Q: What does PBEsol give for SnPbSi (space group P3m1, trigonal) (cell parameters taken from SnGeSi) (remark: without LO-TO splitting)?
A: The highest-frequency Γ mode without LO–TO splitting is 513 cm⁻¹.

Q: What does PBEsol give for Ba4Zn2BiAsSb2 (space group Pm) (remark: without LO-TO splitting)?
A: The highest-frequency Γ mode without LO–TO splitting is 187 cm⁻¹.

Task: estimate the PET-OMat-S (machine-learned potential) result for TlAlNAs (space group R3m, rhombohedral) (remark: without LO-TO splitting).
Answer: highest-frequency Γ mode without LO–TO splitting 790 cm⁻¹

Q: What does r2SCAN give for Fr2RbH3 (space group I4/mmm, tetragonal) (remark: without LO-TO splitting)?
A: The highest-frequency Γ mode without LO–TO splitting is 634 cm⁻¹.